{"formula": "chalcopyrite AgGaS2", "sg": "I-42d", "case": "Mn substituting for Ag, 1 in 8", "xc": "r²SCAN", "lattice parameter a [angstrom]": 5.716, "cell length c [angstrom]": 10.54, "average distance from the dopant site to its 4 nearest neighbors [angstrom]": 2.440, "relative variation of the volume per atom [%]": 0.135}
{"formula": "NbWSSe3", "sg": "Pmn2_1, No. 31", "xc": "r²SCAN+D3(BJ)", "lattice parameter a [angstrom]": 3.356, "lattice constant b [angstrom]": 5.804, "cell length c [angstrom]": 12.74}
{"formula": "PdNiIn2", "sg": "Fm-3m, No. 225", "xc": "r²SCAN", "lattice parameter a [angstrom]": 6.399, "density [g cm⁻³]": 10.01, "mean NN distance [angstrom]": 2.771, "minimum distance between any two atoms [angstrom]": 2.771}
{"formula": "orthorhombic perovskite potassium niobate", "case": "Ga_Nb, 1-in-6 replacement", "xc": "r²SCAN", "lattice parameter a [angstrom]": 3.990, "lattice constant b [angstrom]": 5.655, "cell length c [angstrom]": 5.660, "average distance from the dopant site to its 6 nearest neighbors [angstrom]": 2.016, "relative variation of the volume per atom [%]": -1.875}